formula; case; theory; remark; infrared intensity (per cell, field normal to the surface) [km/mol]
H-terminated Si(110) (apart from the reaction site); band of the antisymmetric C-H stretch of CH3 bonded to Si (2 modes per cell) at the reacting site before the step SiH2CH3* → SiH* + CH4(g) (at two bonded surface atoms (Si-SiH2CH3 and Si-H)), cell covering 1.3 square nanometres; r2SCAN+rVV10; "not checked against measurements; this method's intensities are noisy on Si and Ge, and weak ones by twofold or more"; 2.4
α-cristobalite SiO₂(101) surface with 4.9 single silanol groups per nm²; band of the symmetric C-H stretch of CH3 bonded to N (4 modes per cell) at the reacting site before the step O-Hf(C5H5)(NMe2)2* → O-HfH(C5H5)(NMe2)* + MeN=CH2 (earlier: HfCp(NMe2)3 binds at O-H and loses NMe2 as HNMe2), cell covering 1.6 square nanometres; GGA-PBEsol; not checked against measurements; 40